When TaVMn2 (space group Pmma) is calculated with DFT-r2SCAN, the interband ε2 (0.5 eV) is 42, the interband ε2 (0.75 eV) is 39, the interband ε2 (1 eV) is 34, the interband ε2 (1.25 eV) is 28, the interband ε2 (1.5 eV) is 26 and the interband ε2 (2 eV) is 26.
When BaCaAuZn (space group Amm2) is calculated with DFT-r2SCAN, the interband ε2 (3 eV) is 5.4 and the interband ε2 (5 eV) is 4.2.
When Cu3RhTi8 (space group P4/mmm) is calculated with DFT-r2SCAN, the interband ε2 (3 eV) is 11 and the interband ε2 (5 eV) is 8.9.
We ran DFT-r2SCAN on Mg6Ni16Si7 (space group Fm-3m) and found that its interband ε2 (0.5 eV) is 90, its interband ε2 (0.75 eV) is 70, its interband ε2 (1 eV) is 50, its interband ε2 (1.25 eV) is 31, its interband ε2 (1.5 eV) is 28 and its interband ε2 (2 eV) is 16.
When FeMn3N4 (space group I-42m) is calculated with DFT-r2SCAN, the interband ε2 (0.5 eV) is 42, the interband ε2 (0.75 eV) is 34, the interband ε2 (1 eV) is 32, the interband ε2 (1.25 eV) is 24, the interband ε2 (1.5 eV) is 15 and the interband ε2 (2 eV) is 13.
When Mn4Ir2GaSi (space group P-4m2) is calculated with DFT-r2SCAN, the interband ε2 (3 eV) is 20 and the interband ε2 (5 eV) is 10.
We ran DFT-r2SCAN on YMg9Cu3 (space group C2/m) and found that its interband ε2 (3 eV) is 9.0 and its interband ε2 (5 eV) is 2.7.
When CoGaNiZn (space group F-43m) is calculated with DFT-r2SCAN, the interband ε2 (0.5 eV) is 26, the interband ε2 (0.75 eV) is 17, the interband ε2 (1 eV) is 21, the interband ε2 (1.25 eV) is 28, the interband ε2 (1.5 eV) is 28 and the interband ε2 (2 eV) is 17.